Computed values

Formula & Symmetry & System & Theory & Result \\
\hline
MgFeSn & P4/nmm & spins parallel & WC & maximum local spin moment 2.355 μB \\
orthorhombic HgBe$_{3}$S$_{3}$Se & Pmm2 & - & DFT (PBEsol) & compression modulus 82 GPa \\